{"formula": "α-cristobalite SiO2(101) with 4.9 single silanols per nm²", "case": "reaction O-WCl4* + H2S → O-WCl3(SH)* + HCl (co-reactant's ligand exchange; following O-H* + WCl5 → O-WCl4* + HCl; the grafted W is bonded to one O and one OH of the surface), 1.63 nm² cell", "xc": "RPBE//r2SCAN+rVV10", "remark": "r2SCAN+rVV10 missed its lab check on barriers; the saddle may be that of another motion", "Ea (relative to the adsorbed state) [eV]": 0.70, "transition-state energy relative to the separated reactants [eV]": 0.17, "Eb,rev referenced to the adsorbed products [eV]": 0.04, "Ea,overall incl. desorption (largest energy increase from any state to a later one) [eV]": 0.70}